DFT results

compound	symmetry	system	method	calculated E$_{gap}$ [eV]
BeZnGe$_{2}$As$_{4}$	I-42m, no. 121	-	r2SCAN+SOC	0.00
Ag$_{2}$ZnSn	I-4m2, no. 119	-	r2SCAN meta-GGA	0.00
Al$_{4}$P$_{2}$AsSb	I-4, no. 82	-	r2SCANh	1.96
MnCoS2	P-4m2	-	LAK	0.00
Cd$_{2}$Zn$_{3}$S$_{2}$Te$_{3}$	R3m, no. 160	-	N12	0.27
Cd2MgSTe2	I-4m2	-	PBEsol0	2.53
BaAgP	P63/mmc	-	HSE06 hybrid DFT	0.79
Rh$_{7}$Ga	Fm-3m, no. 225	uniaxial ε_[001] = +2.4%, ε$_{⊥}$ = 0	HSE06 hybrid DFT	0.00
Ba2Sr2As2O	I4/mmm	-	HSE06 hybrid DFT	1.19
HfTiC	Pmn2$_{1}$, no. 31	-	HSE03	0.00
Sr$_{2}$NiCuSb$_{2}$	P-6m2, no. 187	+1.2% isotropic strain within the (0001) plane	HSE06 hybrid DFT	0.00
Li$_{2}$SnGeSe$_{4}$	Cm, no. 8	-	DFT (PBEsol)	1.29